Crystal, Space group, Method, Field gradient Vzz (Ba) [×10²¹ V/m²], Field gradient's asymmetry (Ba), Quadrupole coupling size (Ba) [MHz], Highest NQR line (Ba) [MHz], Field gradient Vzz (Pd) [×10²¹ V/m²], Field gradient's asymmetry (Pd)
BaPdSi2, Cmcm, r²SCAN, 3.12, 0.04, 17.8, 8.90, -3.88, 0.75